Calculated properties

## Mn(C3H6O)2(SCN)2 (P-1, No. 2)
r2SCAN+rVV10 shifted to the HSE06 gap results
refractive index at 589 nm in a direction 36° from the b axis: 1.58
589 nm refractive index for polarization 20° off the c-axis: 1.65
n(589 nm) at 15° from the a axis: 1.99

## La2CuAu3Ga4 (P-4m2)
DFT-r2SCAN results
lanthanum electric field gradient (Vzz): 5.91 ×10²¹ V/m²
asymmetry parameter of the electric field gradient at La: 0.07
La quadrupolar coupling constant CQ (absolute value): 29.4 MHz
frequency of the uppermost La NQR line: 6.31 MHz
copper electric field gradient (Vzz): -0.38 ×10²¹ V/m²
asymmetry parameter of the electric field gradient at Cu: 0.00

## Cr1 K3 Pu2 S6 (C2/m, No. 12)
DFT-HSE06 results
calculated band gap: 1.6 eV

## Cu1 In1 Nb2 (P4/mmm, No. 123)
DFT-r2SCAN results
Cu quadrupolar coupling constant CQ (absolute value): 21.4 MHz
frequency of the uppermost Cu NQR line: 10.7 MHz
indium electric field gradient (Vzz): -13.3 ×10²¹ V/m²
asymmetry parameter of the electric field gradient at In: 0.00
In quadrupolar coupling constant CQ (absolute value): 249 MHz
frequency of the uppermost In NQR line: 41.4 MHz

## As3 O9 Sc1 (Cc, No. 9)
DFT-r2SCAN results
conduction-band effective mass along the [10−1] axis: 0.62 m0
effective electron mass in the b direction: 0.63 m0
electron effective mass at 22° from [101]: 0.74 m0

## C26H24Cl2CoN4O8 (P-1)
r2SCAN+rVV10 results
2p-projected electron count per C site in the occupied bands: 2.5
occupied C 2p band center relative to the valence band maximum: -5.87 eV
2p-projected electron count per O site in the occupied bands: 4.8
occupied O 2p band center relative to the valence band maximum: -4.50 eV
3p-projected electron count per Cl site in the occupied bands: 5.1
occupied Cl 3p band center relative to the valence band maximum: -4.07 eV

## Br5 Ca2 Rb1 (Immm, No. 71)
r2SCAN+rVV10 results
mean atomic volume: 31 A^3/atom

## Fe1 Ir9 Ti2 (P4/mmm, No. 123)
DFT-r2SCAN results
elastic constant C11: 465 GPa
elastic constant C12: 238 GPa
elastic constant C13: 241 GPa
elastic constant C33: 469 GPa
elastic constant C44: 236 GPa
elastic constant C66: 243 GPa

## YScRuSi2 (I-4m2)
DFT-r2SCAN results
elastic constant C11: 161 GPa
elastic constant C12: 121 GPa
elastic constant C13: 82.2 GPa
elastic constant C33: 248 GPa
elastic constant C44: 77.0 GPa
elastic constant C66: 61.4 GPa

## Al1 Pd9 Ti2 (P4/mmm, No. 123)
DFT-r2SCAN results
reflectivity (450 nm): 61 %
reflectivity (550 nm): 66 %
reflectivity (633 nm): 67 %
reflectivity (650 nm): 66 %

## I1 O6 Pr1 Sr1 (P-31c, No. 163)
DFT-HSE06 results
remark: 4f levels left out
calculated band gap: 4.5 eV

## Ti2Ir2Au (P4/mbm)
DFT-r2SCAN results
K0: 209 GPa

## Cl1 F2 Y1 (Cmcm, No. 63)
DFT-r2SCAN results
mean atomic volume: 16 A^3/atom

## Cs3 Ho1 Nd2 Te6 (C2/m, No. 12)
r2SCAN+rVV10 results
electron effective mass for density of states calculations: 1.2 m0
effective conduction band density of states (300 K): 3.4e+19 cm^-3
ΔE to next CB: 0.26 eV
effective mass of a hole (m*h): 0.55 m0
hole DOS mass mdh: 1.1 m0
effective DOS Nv (T = 300 K): 2.8e+19 cm^-3

## Al2GeO4(OH)2 (C2/c)
DFT-HSE06 results
calculated band gap: 6.3 eV

## Cl1 F5 Tc1 Tl2 (I4mm, No. 107)
DFT-HSE06 results
calculated direct band gap: 3.94 eV